First-principles data

Calculations on ordered Sb0.5P0.5As2Al2 (Imm2, orthorhombic) (at 4 GPa) with HSE06 yield a density of states within about 0.2 eV of the Fermi level of 0.151 states/eV per atom. Calculations on Hf2Pd3Ag (P4mm) with SevenNet-0 (machine-learned potential) yield a shear modulus (Hill average) of 27.57 GPa, a Young's modulus (Hill average) of 77.96 GPa, an elastic constant C11 of 169.5 GPa, an elastic constant C12 of 160.7 GPa, an elastic constant C13 of 121.8 GPa and an elastic constant C33 of 213.8 GPa. With r²SCAN, we obtain for intermetallic Ta5NbMo6 (Immm, orthorhombic) (-1.5% (100) biaxial strain) a density of states within about 0.4 eV of the Fermi level of 0.692 states/eV per atom, an energy relative to the unstrained cell of 7.819 meV/atom and a mean in-plane stress, positive in tension of -5.234 GPa. With PBEsol+DMFT, we obtain for Co2B (cobalt boride) (I4/mcm, tetragonal) (-1.2% (001) biaxial strain) a largest lasting moment of a d shell in the paramagnet of 0.415 μB, a largest instantaneous moment of a d shell of 1.476 μB and a mass enhancement of the quasiparticles of 1.719. With PET-OMat-S (machine-learned potential), we obtain for CuAlS2 (copper aluminum sulfide) (P42/m, tetragonal) an elastic constant C44 of 2.57 GPa, a Poisson's ratio (Hill average) of 0.233, a longitudinal speed of sound in a polycrystal of 2.586 km/s, a transverse speed of sound in a polycrystal of 1.526 km/s and an elastic Debye temperature of 172.8 K. With r²SCAN, we obtain for Sr2FeTaO6 (strontium iron tantalum oxide) (P4/mmm, tetragonal) (+2% (001) biaxial strain) a net moment of 0.49 μB/atom. With BEEF-vdW, we obtain for Ta4ZnSnC2 (tantalum zinc tin carbide) (P-6m2, hexagonal) (remark: doubtful: it includes the strain energy of another functional's geometry) an energy of formation of -0.35 eV/atom. Calculations on intermetallic Co5PdPt2 (R3m, rhombohedral) with SevenNet-l3i5 (machine-learned potential) yield a bulk modulus of 163 GPa. Calculations on SrPdP6 (strontium palladium phosphide) (C2/m, monoclinic) with AM05 yield a volume of 21.0 Å³/atom. Calculations on intermetallic CuAgSn6 (R-3, rhombohedral) with PBEsol yield a bulk modulus of 63 GPa. With HSE06@PBE, we obtain for orthorhombic BeSiN2 (Pna21, orthorhombic) a calculated smallest direct gap of 6.728 eV. With LDA, we obtain for intermetallic Mn3Pt (Pm-3n, cubic) (UUD spin structure) a net moment of 0.25 μB/atom. Calculations on CuInW2O8 (copper indium tungsten oxide) (C2/c, monoclinic) with PBEsol yield a calculated band gap of 0.71 eV. Calculations on MnIr2Si (manganese iridium silicide) (Fm-3m, cubic) with SevenNet-0 (machine-learned potential) yield a volume of 13.5 Å³/atom. With PBEsol, we obtain for Ni8Zn (I4/mmm) (+2% uniaxial strain along [110], other dimensions held) a mean distance to the nearest neighbour of 2.448 Å, a shortest distance from Ni to its first shell of neighbours of 2.429 Å and a longest distance from Ni to its first shell of neighbours of 2.528 Å. With PBEsol, we obtain for ordered Mg0.25Cd0.75Se0.75Te0.25 (Pmm2, orthorhombic) (-1% (001) biaxial strain) a density of states within about 0.2 eV of the Fermi level of 0.198 states/eV per atom, an energy relative to the unstrained cell of 1.817 meV/atom and a mean in-plane stress, positive in tension of -1.155 GPa.